First-principles data

formula  case  theory  min. d(W–Cl), adsorbate W to surface Cl [Å]  largest Δr(W–Cl) upon adsorption [Å]
WCl₅ on chlorinated monoclinic HfO₂(1̄11) with 2.3 singly coordinated (terminal) and 6.9 bridging Cl per nm²  molecularly adsorbed at 0.76 per nm²  r²SCAN+rVV10  2.71  0.077